compound  system  theory  remark  impurity segregation energy from substitutional solution in bulk rhodium, energetically most favourable site (negative if bound) [eV]
Si at the fcc Rh Σ5 (310)[001] symmetric tilt GB  1 solute atom per 0.91 nm²  GGA-PBEsol  the same calculation in r2SCAN missed its lab check  -0.70